DFT results

- Ge(100)-(2×1) slab with one OH at the same end of every dimer in a row and one H at the opposite end, surface Ge atom (bonded to 3 Ge, and to Cl of the adsorbate; 1.7 Å below the adsorbate-free surface's top heavy atom) beside reacted HfCl4 (split into Cl3HHfO (with OH from the slab, on O) and Cl (on Ge)), θ = 0.78 nm⁻²: HSE06 ΔSCF on r2SCAN+rVV10 geometries (remark: its lab check passed, but had no case like this; a 3p hole stands in for the 3d one; other products may be lower) Ge 3d5/2 core-level binding energy (CLBE, from the surface's pre-adsorption vacuum level, aligned to one measured peak) 34.62 eV, binding energy offset of the germanium 3d5/2 photoemission peak from the substrate's own peak 0.66 eV
- dimerized (100) surface of Si0.5Ge0.5 with (2×1) periodicity and one hydrogen atom adsorbed on each dimer atom, surface Ge atom (bonded to 2 H and 2 Si; 0.1 Å above the adsorbate-free surface's top heavy atom) beside intact adsorbed NH, θ = 0.82 nm⁻²: r2SCAN ΔSCF on r2SCAN+rVV10 geometries (remark: one random arrangement of the alloy; a 3p hole stands in for the 3d one; at best metastable, as a reacted form is lower; a bond of the surface opens) Ge 3d5/2 core-level binding energy (CLBE, from the surface's pre-adsorption vacuum level, aligned to one measured peak) 34.09 eV, binding energy offset of the germanium 3d5/2 photoemission peak from the substrate's own peak 0.45 eV, Ge 3d5/2 initial-state shift vs. the substrate line 0.00 eV, final-state contribution to the Ge 3d5/2 core-level shift relative to the substrate peak 0.45 eV
- clean (100) surface of TiN, Ge atom (bonded to 4 Cl) of intact adsorbed GeCl4, θ = 0.86 nm⁻²: r2SCAN ΔSCF on r2SCAN+rVV10 geometries (remark: its lab check passed, but had no case like this; partly dissociated, with a bond stretched by over 18%; a 3p hole stands in for the 3d one) Ge 3d5/2 BE (vs. EF, one-point calibration to experiment) 30.77 eV